Simulation summary

With DFT (PBEsol), we obtain for the band of the O-H stretch of hydrogen-bonded OH bonded to Si (2 modes per cell) at the reacting site before the step O-Hf(C5H5)(OH)2* + H2O → O-Hf(OH)3* + CpH (earlier: HfCp(NMe2)3 binds at O-H and loses NMe2 as HNMe2, then H2O replaces the grafted group's NMe2 with OH, releasing HNMe2 (twice)) on (101)-oriented alpha-cristobalite SiO₂ with 4.9 Q3 Si-OH surface sites per nm² (cell covering 1.6 square nanometres) (remark: not checked against measurements; rough, from few k-points) an IR intensity per cell summed over both in-plane directions of 3200 km/mol.

Calculations on the band of the Ge-Si stretch of SiH2 bonded to Cl and Ge (one mode per cell) at the reacting site after the step SiH2Cl2(g) → SiH2Cl* + Cl* (at neighbouring atoms of two dimers in one row (bare Ge and bare Ge)) on Si (001) (2×1 phase, H-capped elsewhere) (cell covering 2.4 square nanometres) with r2SCAN+rVV10 (remark: not checked against measurements; the product may have lower forms) yield a surface-normal component of the infrared intensity per cell of 0.1 km/mol.